Relaxed structures from a DFT study of an N vacancy near the interface of Si3N4 on the polar faces of GaN

They can include metastable forms and reference structures, such as a clean host or a free molecule. Learned potentials proposed many of the starting structures, and made any amorphous part.

A periodic cell (Ga75H21N145Si50, net moment 1 μB), relaxed in r2SCAN:
291
Lattice="11.4786 0 0 -0.4415 11.4701 0 -0.2932 -0.2245 23.9293" pbc="T T T"
H 7.27 10.321 0.026
N 10.169 1.246 0.459
N 0.039 6.643 0.54
N 9.19 4.41 0.685
N 6.999 1.973 0.793
N 3.849 2.721 0.829
N 0.773 3.585 0.832
N 6.139 4.991 0.758
N 3.068 5.813 0.839
N 2.166 8.884 0.84
N 10.545 9.648 0.797
N 4.303 11.105 0.783
N 1.676 0.46 0.871
N 8.314 7.367 0.93
N 5.274 8.1 0.89
N 7.428 10.419 1.018
Ga 8.742 2.505 1.254
Ga 9.242 10.987 1.33
Ga 6.532 0.283 1.449
Ga 0.406 1.718 1.389
Ga 5.7 3.181 1.402
Ga 2.603 4.114 1.422
Ga 10.959 4.889 1.413
Ga 4.765 6.282 1.401
Ga 1.788 7.052 1.361
Ga 10.145 7.849 1.357
Ga 0.841 10.207 1.409
Ga 3.373 0.917 1.461
Ga 7.854 5.57 1.456
Ga 3.921 9.353 1.496
Ga 7.009 8.628 1.559
N 8.801 2.507 3.268
N 10.978 4.845 3.333
N 1.695 7.109 3.348
N 10.119 7.854 3.321
N 9.233 10.953 3.307
N 6.534 0.203 3.403
N 3.472 0.961 3.412
N 0.372 1.809 3.388
N 5.669 3.269 3.362
N 2.629 4.039 3.354
N 7.888 5.555 3.377
N 4.837 6.336 3.371
N 3.912 9.376 3.415
N 0.815 10.155 3.382
N 7.015 8.624 3.463
Ga 1.675 0.489 4.017
Ga 10.101 1.254 4.007
Ga 7.018 2.002 3.96
Ga 3.915 2.748 4.009
Ga 0.879 3.595 4.029
Ga 9.224 4.267 3.974
Ga 6.113 5.039 4.012
Ga 3.045 5.839 3.963
Ga -0.043 6.6 4.03
Ga 8.36 7.34 4.016
Ga 2.12 8.882 4.026
Ga 10.535 9.654 3.989
Ga 7.463 10.439 4.01
Ga 5.239 8.099 4.056
Ga 4.342 11.17 4.06
N 6.983 1.987 5.932
N 9.231 4.247 5.923
N 3.034 5.836 5.928
N 10.525 9.622 5.948
N 1.633 0.525 5.992
N 10.055 1.194 5.961
N 3.871 2.755 5.962
N 6.124 5.033 5.955
N -0.059 6.503 5.977
N 8.346 7.335 5.957
N 5.223 8.102 5.989
N 2.111 8.894 5.974
N 7.439 10.408 5.961
N 4.318 11.17 6.003
Ga 2.526 4.048 6.513
Ga 6.543 0.206 6.601
Ga 3.415 0.979 6.628
Ga 8.745 2.476 6.59
Ga 5.655 3.252 6.588
Ga 11.044 4.623 6.594
Ga 7.904 5.541 6.559
Ga 4.795 6.304 6.597
Ga 1.701 7.089 6.588
Ga 10.114 7.835 6.605
Ga 7.003 8.617 6.577
Ga 3.883 9.374 6.613
Ga 0.789 10.179 6.632
Ga 9.203 10.885 6.619
Ga 0.291 1.808 6.704
N 8.745 2.483 8.543
N 5.65 3.232 8.537
N 2.54 4.008 8.501
N 7.879 5.551 8.496
N 4.782 6.279 8.541
N 1.712 7.084 8.529
N 6.99 8.614 8.52
N 6.537 0.186 8.562
N 3.432 0.96 8.581
N 10.995 4.773 8.555
N 10.106 7.89 8.552
N 3.885 9.351 8.551
N 0.81 10.141 8.601
N 9.203 10.893 8.578
N 0.372 1.694 8.677
Ga 9.201 4.285 9.128
Ga -0.056 6.586 9.134
Ga 8.331 7.342 9.12
Ga 5.226 8.074 9.139
Ga 10.06 1.207 9.224
Ga 6.976 1.972 9.188
Ga 3.874 2.749 9.195
Ga 6.124 5.01 9.152
Ga 3 5.786 9.177
Ga 2.127 8.85 9.223
Ga 7.432 10.384 9.191
Ga 4.309 11.136 9.176
Ga 1.702 0.423 9.311
Ga 0.821 3.494 9.261
Ga 10.539 9.667 9.289
N 8.339 7.367 11.034
N 9.191 4.33 11.053
N 6.136 4.978 11.102
N 2.998 5.786 11.127
N -0.064 6.624 11.056
N 5.238 8.039 11.074
N 4.269 11.087 11.113
N 10.045 1.23 11.158
N 6.98 1.953 11.155
N 3.881 2.755 11.156
N 2.14 8.822 11.18
N 7.421 10.383 11.158
N 1.716 0.415 11.294
N 0.822 3.518 11.254
N 10.548 9.733 11.323
Ga 6.469 0.145 11.714
Ga 8.759 2.557 11.705
Ga 10.953 4.859 11.655
Ga 7.865 5.614 11.716
Ga 4.788 6.242 11.697
Ga 10.087 7.886 11.731
Ga 6.991 8.576 11.702
Ga 5.655 3.213 11.767
Ga 1.671 7.038 11.811
Ga 3.925 9.274 11.75
Ga 3.489 0.962 11.864
Ga 0.34 1.7 11.863
Ga 2.595 4.045 11.926
Ga 9.117 10.985 11.882
Ga 0.923 10.09 12.021
H 3.801 1.135 13.447
H 0.192 1.515 13.401
N 6.097 -0.025 13.544
N 8.934 2.944 13.556
N 10.787 5.191 13.587
N 8.075 5.768 13.633
N 5.005 6.094 13.594
N 9.993 7.81 13.629
N 6.98 8.273 13.591
N 1.4 7.114 13.737
N 4.055 8.671 13.742
N 2.948 4.265 13.797
N 9.019 -0.02 13.939
N 5.573 3.127 13.855
H -0.021 4.526 14.004
N 1.563 9.801 13.963
H 6.547 3.371 14.075
Si 9.143 4.565 14.085
Si 8.397 7.411 14.148
H 4.259 9.608 14.124
Si 5.492 7.6 14.192
Si -0.221 6.827 14.264
Si 4.555 4.639 14.351
H 0.442 2.65 14.451
Si 2.381 8.322 14.481
H 9.317 10.954 14.49
Si 5.578 1.312 14.561
Si 6.952 11.162 14.618
Si 8.824 1.704 14.713
N 0.547 3.389 15.153
N 7.242 1.361 15.272
Si 2.172 3.894 15.266
Si 0.891 10.587 15.255
N 1.516 0.795 15.504
N 10.666 10.633 15.68
N 3.365 2.725 15.845
N 9.199 4.321 15.752
N 4.648 0.441 15.901
N 10.089 1.826 15.91
N 5.691 7.636 15.904
N 8.467 7.85 15.856
N 6.585 10.16 15.927
N -0.387 6.781 16.014
N 4.709 4.819 16.082
Si 10.609 3.45 16.174
N 2.802 8.03 16.17
Si -0.108 0.795 16.28
Si 3.016 1.163 16.279
H 9.044 5.112 16.364
N 1.953 5.244 16.396
Si 7.036 8.576 16.442
Si 9.805 7.577 16.897
Si 4.374 7.915 16.9
N 1.288 10.019 16.898
Si 5.268 10.852 16.917
Si 4.538 3.328 16.976
H 6.418 2.043 17.055
Si 3.449 5.381 17.199
Si 0.501 5.743 17.152
Si -0.365 10.189 17.301
N 4.247 9.564 17.53
N 11.073 4.2 17.613
Si 2.51 9.157 17.603
N 5.695 2.345 17.714
H 6.812 6.037 17.838
N 2.59 1.341 17.927
N 10.302 8.907 17.942
N -0.146 0.308 18.004
N 9.398 6.427 18.089
N 4.066 6.685 18.1
N 6.856 0.108 18.171
N 3.498 3.99 18.195
N 7.086 8.756 18.155
H 2.044 0.601 18.342
N 0.607 6.739 18.588
H 8.744 2.129 18.656
Si 7.928 5.982 18.796
Si 2.671 2.721 18.934
Si 7.373 10.35 18.881
Si 5.917 1.264 19.148
N 9.645 2.196 19.125
Si 10.064 3.877 19.052
N 8.358 4.416 19.334
N 2.11 8.841 19.338
Si 10.364 0.676 19.422
Si 10.569 6.503 19.372
N 8.98 10.663 19.508
Si 10.112 9.287 19.646
Si 6.505 8.115 19.722
Si 4.28 6.267 19.823
N 4.98 -0.075 19.95
Si 1.608 7.259 19.941
N 1.298 3.019 19.963
N 3.813 2.292 20.12
N 10.93 4.969 20.076
N 5.433 4.893 20.163
N 7.502 6.851 20.25
N 2.568 5.85 20.271
N 9.902 7.762 20.32
N 4.896 7.914 20.273
N 6.643 9.745 20.321
N 6.403 2.464 20.365
Si 7.12 4.027 20.435
N 2.144 0.311 20.509
Si 1.127 4.646 20.611
N -0.026 9.882 20.598
Si 1.72 10.055 20.585
Si 3.779 0.732 20.793
Si 4.899 3.36 20.751
Si 4.783 9.728 20.807
N 10.992 0.929 21.14
Si 1.133 1.591 21.055
H -0.386 10.695 21.115
Si 8.698 7.363 21.473
H 0.169 8.228 21.519
N 0.709 7.364 21.56
N 3.141 9.871 21.68
Si 7.264 10.086 21.921
N 8.372 0.276 22.163
N 7.37 4.295 22.172
N 0.778 4.827 22.32
N 8.208 8.737 22.325
N 4.523 3.634 22.409
N 9.552 6.021 22.364
N 5.533 10.141 22.409
H 7.574 0.813 22.524
N 4.083 0.934 22.469
Si 9.811 1.255 22.508
N 1.68 2.296 22.537
N 10.126 3.03 22.521
H 5.503 6.12 22.555
Si -0.156 6.237 22.649
Si 8.974 4.393 22.837
Si 5.793 4.723 22.937
Si 3.436 2.402 23.039
Si 0.385 3.35 23.04
Si 4.055 10.826 22.961
H 1.926 8.665 23.747
H 10.189 9.409 23.704
H 7.971 7.302 23.849
H 5.019 7.94 23.8

A periodic cell (Ga75H21N145Si50, charge +1), relaxed in r2SCAN:
291
Lattice="11.4786 0 0 -0.4415 11.4701 0 -0.2932 -0.2245 23.9293" pbc="T T T"
H 7.238 10.305 0.023
N 10.156 1.235 0.449
N 0.031 6.631 0.548
N 9.181 4.406 0.689
N 6.988 1.968 0.805
N 3.833 2.717 0.845
N 0.758 3.569 0.842
N 6.129 4.983 0.766
N 2.164 8.86 0.83
N 10.536 9.638 0.782
N 4.299 11.093 0.783
N 1.679 0.438 0.87
N 3.054 5.776 0.893
N 8.301 7.357 0.927
N 5.261 8.079 0.893
N 7.414 10.406 1.012
Ga 8.734 2.5 1.243
Ga 0.393 1.684 1.347
Ga 10.13 7.842 1.339
Ga 9.228 10.974 1.31
Ga 6.525 0.274 1.443
Ga 5.688 3.176 1.403
Ga 10.945 4.884 1.404
Ga 4.756 6.263 1.412
Ga 1.779 7.036 1.362
Ga 0.836 10.181 1.384
Ga 3.376 0.902 1.453
Ga 2.577 4.082 1.457
Ga 7.842 5.563 1.455
Ga 3.916 9.34 1.488
Ga 6.996 8.617 1.554
N 8.793 2.504 3.269
N 10.961 4.838 3.343
N 10.105 7.847 3.308
N 9.221 10.939 3.297
N 6.532 0.196 3.4
N 3.474 0.95 3.408
N 0.353 1.751 3.359
N 5.646 3.263 3.37
N 2.556 4.004 3.432
N 7.874 5.549 3.379
N 4.814 6.317 3.388
N 1.691 7.095 3.352
N 3.909 9.365 3.41
N 0.812 10.127 3.364
N 7.002 8.613 3.461
Ga 0.786 3.522 3.94
Ga 1.686 0.45 3.978
Ga 10.079 1.235 3.987
Ga 7.006 1.995 3.951
Ga 3.901 2.73 4.025
Ga 9.2 4.264 3.974
Ga 6.102 5.031 4.017
Ga 3.025 5.819 3.973
Ga -0.051 6.613 4.01
Ga 8.35 7.336 4.011
Ga 2.123 8.868 4.018
Ga 10.529 9.646 3.972
Ga 7.454 10.428 4.001
Ga 5.23 8.086 4.054
Ga 4.346 11.156 4.053
N 7.002 1.987 5.926
N 9.243 4.261 5.927
N 3.014 5.798 5.944
N 10.532 9.638 5.934
N 1.684 0.479 5.957
N 10.1 1.231 5.955
N 3.88 2.746 5.978
N 6.124 5.028 5.96
N -0.053 6.557 5.957
N 8.348 7.339 5.953
N 5.226 8.093 5.989
N 2.13 8.882 5.968
N 7.458 10.416 5.955
N 4.341 11.161 5.997
Ga 6.56 0.206 6.601
Ga 3.45 0.96 6.63
Ga 0.369 1.707 6.642
Ga 8.755 2.489 6.589
Ga 5.677 3.246 6.596
Ga 2.605 4.038 6.622
Ga 11.013 4.758 6.574
Ga 7.897 5.552 6.565
Ga 4.797 6.299 6.603
Ga 1.715 7.093 6.597
Ga 10.104 7.866 6.604
Ga 7.007 8.623 6.576
Ga 3.898 9.371 6.615
Ga 0.805 10.148 6.625
Ga 9.217 10.898 6.615
N 8.758 2.492 8.534
N 5.665 3.234 8.54
N 11.009 4.773 8.519
N 7.887 5.559 8.496
N 4.791 6.283 8.543
N 1.722 7.088 8.531
N 10.115 7.897 8.546
N 7 8.623 8.516
N 3.894 9.354 8.55
N 6.55 0.192 8.558
N 3.447 0.963 8.576
N 0.39 1.734 8.589
N 2.571 4.014 8.554
N 0.818 10.148 8.588
N 9.219 10.905 8.568
Ga 9.209 4.294 9.124
Ga -0.047 6.597 9.136
Ga 8.338 7.351 9.123
Ga 5.238 8.081 9.144
Ga 10.078 1.222 9.201
Ga 6.992 1.974 9.194
Ga 3.904 2.741 9.225
Ga 6.134 5.013 9.162
Ga 3.017 5.807 9.206
Ga 2.138 8.86 9.228
Ga 7.444 10.393 9.193
Ga 4.323 11.136 9.183
Ga 1.715 0.434 9.29
Ga 0.835 3.511 9.265
Ga 10.549 9.675 9.292
N 9.207 4.337 11.043
N 8.348 7.373 11.033
N 10.067 1.239 11.132
N 6.146 4.98 11.107
N 3.009 5.796 11.142
N -0.055 6.626 11.051
N 5.248 8.043 11.075
N 4.279 11.091 11.114
N 6.996 1.959 11.155
N 3.897 2.754 11.17
N 0.831 3.521 11.243
N 2.148 8.829 11.178
N 7.431 10.392 11.156
N 1.715 0.423 11.257
N 10.556 9.737 11.315
Ga 6.478 0.153 11.721
Ga 8.777 2.563 11.699
Ga 10.964 4.864 11.664
Ga 7.877 5.62 11.717
Ga 4.802 6.248 11.71
Ga 10.095 7.891 11.734
Ga 7.001 8.583 11.706
Ga 5.671 3.214 11.783
Ga 1.678 7.047 11.82
Ga 3.935 9.279 11.757
Ga 3.487 0.958 11.87
Ga 0.353 1.702 11.86
Ga 2.609 4.048 11.934
Ga 9.128 10.995 11.877
Ga 0.931 10.098 12.017
H 3.719 1.105 13.442
H 0.212 1.502 13.393
N 8.953 2.946 13.548
N 6.108 -0.002 13.551
N 10.799 5.195 13.588
N 8.087 5.771 13.63
N 5.017 6.097 13.601
N 10.002 7.814 13.628
N 6.988 8.277 13.592
N 1.406 7.121 13.738
N 4.063 8.678 13.742
N 2.956 4.271 13.801
N 9.034 -0.015 13.929
N 5.585 3.128 13.867
H -0.011 4.53 14.011
N 1.568 9.809 13.957
H 6.557 3.381 14.086
Si 9.154 4.568 14.085
H 4.267 9.614 14.128
Si 8.405 7.415 14.151
Si 5.5 7.606 14.197
Si -0.213 6.832 14.269
Si 4.562 4.645 14.361
H 0.456 2.65 14.461
Si 2.387 8.33 14.483
H 9.333 10.959 14.481
Si 5.618 1.327 14.591
Si 6.968 11.164 14.619
Si 8.846 1.708 14.711
N 0.556 3.397 15.152
N 7.271 1.365 15.284
Si 2.18 3.9 15.271
Si 0.897 10.592 15.253
N 1.525 0.799 15.506
N 9.207 4.32 15.75
N 10.672 10.637 15.678
N 3.373 2.732 15.849
N 4.664 0.454 15.905
N 10.105 1.83 15.908
N 5.697 7.641 15.907
N 8.473 7.851 15.857
N 6.595 10.165 15.928
N -0.383 6.783 16.016
N 4.715 4.826 16.09
Si 10.619 3.454 16.177
N 2.808 8.035 16.169
Si -0.098 0.797 16.284
Si 3.025 1.17 16.28
H 9.041 5.107 16.364
N 1.958 5.25 16.399
Si 7.043 8.579 16.445
Si 9.808 7.577 16.9
Si 4.379 7.92 16.903
N 1.292 10.019 16.894
Si 5.276 10.856 16.921
Si 4.543 3.334 16.985
H 6.433 2.059 17.075
Si 3.452 5.387 17.206
Si 0.505 5.746 17.156
Si -0.361 10.188 17.299
N 4.252 9.57 17.531
N 11.078 4.202 17.617
Si 2.514 9.161 17.604
N 5.701 2.355 17.726
H 6.811 6.036 17.842
N 2.598 1.343 17.93
N 10.305 8.907 17.943
N -0.14 0.307 18.005
N 9.399 6.426 18.09
N 4.067 6.691 18.105
N 6.858 0.111 18.176
N 3.5 3.994 18.202
N 7.089 8.758 18.157
H 2.05 0.602 18.339
H 8.748 2.131 18.649
N 0.608 6.74 18.592
Si 7.929 5.982 18.798
Si 2.673 2.723 18.938
Si 7.376 10.351 18.884
N 9.646 2.197 19.122
Si 10.065 3.878 19.055
Si 5.919 1.265 19.155
N 8.358 4.418 19.341
N 2.111 8.844 19.339
Si 10.364 0.676 19.417
Si 10.568 6.504 19.375
N 8.982 10.663 19.508
Si 10.114 9.288 19.646
Si 6.504 8.117 19.722
Si 4.279 6.27 19.828
Si 1.609 7.262 19.943
N 4.98 -0.072 19.959
N 1.299 3.021 19.969
N 3.809 2.295 20.13
N 10.93 4.97 20.082
N 5.43 4.895 20.176
N 2.567 5.853 20.277
N 7.5 6.853 20.252
N 9.902 7.763 20.322
N 4.896 7.917 20.278
N 6.643 9.746 20.322
N 6.401 2.465 20.377
Si 7.116 4.029 20.438
N 2.143 0.313 20.514
Si 1.129 4.648 20.613
N -0.026 9.881 20.603
Si 1.719 10.057 20.586
Si 3.776 0.734 20.799
Si 4.896 3.361 20.759
Si 4.783 9.728 20.807
N 10.989 0.931 21.138
Si 1.131 1.592 21.055
H -0.387 10.694 21.119
Si 8.694 7.368 21.472
H 0.167 8.23 21.526
N 0.708 7.365 21.569
N 3.139 9.87 21.683
Si 7.262 10.087 21.92
N 8.365 0.28 22.152
N 7.363 4.297 22.18
N 0.778 4.826 22.328
N 8.207 8.739 22.331
N 4.515 3.634 22.42
N 9.548 6.023 22.37
N 5.533 10.141 22.413
H 7.56 0.823 22.488
N 4.076 0.935 22.48
Si 9.803 1.256 22.49
N 1.671 2.293 22.546
N 10.12 3.031 22.527
H 5.492 6.122 22.569
Si -0.162 6.235 22.644
Si 8.968 4.395 22.835
Si 5.785 4.723 22.94
Si 3.426 2.403 23.046
Si 0.379 3.349 23.041
Si 4.051 10.822 22.958
H 1.928 8.635 23.736
H 10.172 9.397 23.689
H 7.953 7.291 23.844
H 5.009 7.91 23.802

A periodic cell (Ga75H21N145Si50, charge +3), relaxed in HSE06:
291
Lattice="11.4786 0 0 -0.4415 11.4701 0 -0.2932 -0.2245 23.9293" pbc="T T T"
H 7.221 10.315 0.014
N 10.146 1.231 0.426
N 0.022 6.652 0.526
N 9.165 4.411 0.667
N 6.123 4.992 0.748
N 6.993 1.973 0.835
N 3.843 2.715 0.825
N 2.167 8.864 0.823
N 10.534 9.649 0.777
N 4.304 11.095 0.773
N 1.698 0.42 0.878
N 0.753 3.576 0.86
N 3.06 5.805 0.901
N 8.298 7.366 0.916
N 5.263 8.093 0.886
N 7.408 10.411 1.002
Ga 8.74 2.505 1.212
Ga 0.385 1.64 1.258
Ga 10.909 4.935 1.325
Ga 1.769 7.048 1.338
Ga 10.119 7.858 1.32
Ga 9.215 10.974 1.288
Ga 6.521 0.274 1.43
Ga 3.393 0.903 1.431
Ga 5.693 3.188 1.381
Ga 2.624 4.098 1.379
Ga 7.831 5.574 1.428
Ga 4.771 6.281 1.389
Ga 0.837 10.169 1.374
Ga 6.996 8.626 1.539
Ga 3.917 9.348 1.476
N 0.343 1.723 3.323
N 8.8 2.511 3.264
N 10.938 4.863 3.292
N 1.685 7.096 3.345
N 10.099 7.855 3.301
N 9.214 10.943 3.289
N 6.527 0.199 3.396
N 3.473 0.953 3.402
N 5.644 3.269 3.363
N 2.567 4.008 3.407
N 7.868 5.556 3.365
N 4.813 6.325 3.378
N 3.905 9.37 3.404
N 0.811 10.122 3.362
Ga 0.776 3.521 3.469
N 7 8.617 3.451
Ga 1.692 0.444 3.944
Ga 7.008 1.996 3.922
Ga 9.187 4.271 3.937
Ga 3.025 5.827 3.932
Ga 10.071 1.234 3.962
Ga 3.906 2.726 4
Ga 6.095 5.035 3.994
Ga -0.056 6.627 3.976
Ga 8.343 7.343 3.993
Ga 5.229 8.096 4.034
Ga 2.127 8.867 4.004
Ga 10.523 9.654 3.953
Ga 7.447 10.43 3.983
Ga 4.346 11.158 4.045
N 1.703 0.453 5.944
N 10.095 1.228 5.946
N 7.03 1.978 5.912
N 9.213 4.265 5.909
N 6.1 5.027 5.947
N 3.021 5.811 5.925
N -0.057 6.597 5.938
N 8.346 7.343 5.947
N 10.532 9.666 5.926
N 7.444 10.413 5.943
N 3.914 2.728 5.966
N 5.23 8.11 5.974
N 2.142 8.858 5.959
N 4.339 11.165 5.994
Ga 6.557 0.204 6.602
Ga 3.461 0.951 6.647
Ga 8.76 2.484 6.605
Ga 5.735 3.225 6.593
Ga 7.834 5.575 6.564
Ga 4.822 6.346 6.599
Ga 1.722 7.089 6.612
Ga 10.078 7.929 6.607
Ga 7.001 8.63 6.578
Ga 3.902 9.377 6.617
Ga 0.827 10.091 6.626
Ga 9.173 10.873 6.619
Ga 2.963 4.13 6.74
Ga 10.703 5.058 6.709
Ga 0.294 1.345 6.774
N 8.758 2.491 8.54
N 5.665 3.231 8.533
N 10.994 4.784 8.532
N 7.885 5.556 8.489
N 4.787 6.281 8.535
N 1.72 7.083 8.536
N 10.113 7.899 8.543
N 7 8.622 8.514
N 3.894 9.351 8.547
N 6.551 0.19 8.556
N 3.447 0.959 8.584
N 0.384 1.712 8.612
N 2.588 4.015 8.568
N 0.816 10.143 8.585
N 9.216 10.905 8.567
Ga 8.332 7.351 9.136
Ga 10.048 1.212 9.247
Ga 6.986 1.967 9.211
Ga 9.176 4.281 9.169
Ga 6.126 5.01 9.178
Ga 3.022 5.83 9.247
Ga -0.04 6.628 9.18
Ga 5.239 8.082 9.158
Ga 2.145 8.86 9.245
Ga 7.438 10.389 9.212
Ga 4.331 11.126 9.199
Ga 1.737 0.407 9.333
Ga 3.924 2.716 9.268
Ga 0.838 3.506 9.253
Ga 10.546 9.679 9.317
N 8.346 7.368 11.036
N 9.205 4.332 11.063
N 6.145 4.973 11.111
N -0.057 6.624 11.07
N 5.247 8.037 11.079
N 4.281 11.082 11.122
N 10.06 1.234 11.155
N 6.993 1.958 11.159
N 3.901 2.745 11.189
N 0.833 3.522 11.213
N 3.009 5.796 11.159
N 2.148 8.824 11.183
N 7.431 10.389 11.166
N 1.715 0.413 11.27
N 10.552 9.736 11.323
Ga 6.476 0.152 11.74
Ga 8.77 2.557 11.729
Ga 10.964 4.859 11.683
Ga 7.871 5.62 11.741
Ga 4.807 6.244 11.732
Ga 6.999 8.577 11.721
Ga 5.673 3.209 11.814
Ga 1.678 7.048 11.846
Ga 10.087 7.89 11.754
Ga 3.935 9.27 11.778
Ga 3.489 0.944 11.897
Ga 0.356 1.703 11.86
Ga 2.611 4.044 11.949
Ga 9.121 10.991 11.916
Ga 0.931 10.086 12.044
H 0.229 1.526 13.397
H 3.678 1.088 13.463
N 6.115 0.022 13.565
N 8.95 2.945 13.562
N 10.804 5.185 13.597
N 8.09 5.763 13.639
N 5.023 6.084 13.611
N 9.996 7.804 13.636
N 6.984 8.262 13.597
N 1.399 7.125 13.747
N 4.061 8.669 13.746
N 2.953 4.271 13.807
N 9.039 -0.014 13.941
N 5.586 3.121 13.883
H -0.013 4.523 14.036
N 1.567 9.806 13.958
H 6.553 3.382 14.108
Si 9.159 4.565 14.1
H 4.267 9.597 14.144
Si 8.401 7.406 14.166
Si 5.498 7.594 14.209
Si -0.218 6.827 14.281
Si 4.555 4.637 14.379
H 0.465 2.646 14.486
Si 2.384 8.329 14.496
H 9.334 10.966 14.505
Si 5.635 1.337 14.623
Si 6.971 11.172 14.635
Si 8.855 1.714 14.733
N 0.56 3.4 15.165
N 7.282 1.366 15.306
Si 2.182 3.906 15.287
Si 0.904 10.596 15.257
N 1.534 0.802 15.508
N 10.68 10.645 15.673
N 9.213 4.315 15.76
N 4.671 0.466 15.911
N 10.119 1.833 15.913
N 3.379 2.739 15.852
N 5.695 7.639 15.912
N 8.469 7.847 15.862
N 6.592 10.164 15.929
N -0.39 6.776 16.02
N 4.706 4.828 16.101
Si 10.626 3.456 16.189
N 2.809 8.037 16.174
Si -0.084 0.799 16.288
Si 3.031 1.177 16.286
H 9.043 5.096 16.379
N 1.953 5.253 16.408
Si 7.039 8.579 16.446
Si 9.806 7.574 16.904
Si 4.38 7.924 16.909
N 1.292 10.02 16.89
Si 5.278 10.858 16.926
Si 4.537 3.337 16.998
H 6.424 2.054 17.081
Si 3.445 5.391 17.214
Si 0.496 5.745 17.162
Si -0.361 10.188 17.294
N 4.248 9.573 17.526
N 11.077 4.21 17.627
Si 2.515 9.164 17.601
N 5.691 2.35 17.729
H 6.807 6.046 17.849
N 2.592 1.353 17.929
N 10.305 8.906 17.936
N -0.136 0.304 18.002
N 9.402 6.423 18.093
N 4.061 6.697 18.109
N 6.849 0.111 18.176
N 3.5 4 18.214
N 7.085 8.76 18.156
H 2.042 0.612 18.336
N 0.604 6.743 18.592
H 8.749 2.143 18.666
Si 7.93 5.989 18.8
Si 2.671 2.725 18.943
Si 7.372 10.353 18.878
N 9.654 2.204 19.123
Si 10.066 3.887 19.06
Si 5.911 1.265 19.153
N 8.359 4.424 19.344
N 2.112 8.846 19.333
Si 10.365 0.677 19.406
Si 10.567 6.511 19.377
N 8.98 10.666 19.497
Si 10.111 9.294 19.634
Si 6.5 8.118 19.716
Si 4.275 6.276 19.827
Si 1.607 7.265 19.93
N 4.982 -0.074 19.958
N 1.301 3.029 19.977
N 3.802 2.291 20.136
N 10.933 4.978 20.091
N 5.427 4.901 20.188
N 2.563 5.858 20.277
N 7.496 6.856 20.253
N 9.896 7.772 20.32
N 4.894 7.921 20.274
N 6.64 9.746 20.316
N 6.394 2.473 20.369
Si 7.104 4.04 20.424
N 2.138 0.315 20.511
Si 1.134 4.66 20.609
N -0.026 9.884 20.591
Si 1.717 10.059 20.573
Si 3.773 0.725 20.794
Si 4.894 3.358 20.751
Si 4.784 9.73 20.795
Si 1.131 1.598 21.048
N 10.989 0.936 21.133
H -0.385 10.693 21.107
N 0.697 7.368 21.548
Si 8.685 7.378 21.461
H 0.152 8.229 21.492
N 3.141 9.881 21.671
Si 7.263 10.085 21.907
N 8.363 0.281 22.134
N 7.356 4.299 22.168
N 0.777 4.833 22.334
N 8.202 8.74 22.338
H 7.546 0.844 22.386
N 4.512 3.633 22.414
N 9.539 6.028 22.362
N 5.534 10.139 22.406
N 4.071 0.931 22.476
Si 9.797 1.258 22.455
N 10.118 3.033 22.531
N 1.66 2.292 22.555
H 5.481 6.133 22.562
Si -0.175 6.24 22.606
Si 8.959 4.402 22.807
Si 5.78 4.73 22.91
Si 4.054 10.82 22.938
Si 3.428 2.4 23.019
Si 0.37 3.354 23.031
H 1.93 8.644 23.731
H 10.169 9.404 23.686
H 7.954 7.312 23.835
H 5.011 7.928 23.796
